We ran PET-OMATPES, in a cluster expansion on structures that the potential relaxed and DFT didn't on gadolinium titanium niobate (space group P2_1/c, monoclinic) (pair: Nb Ti) and found that its E_ord (MLIP-CE) is 7 meV/atom.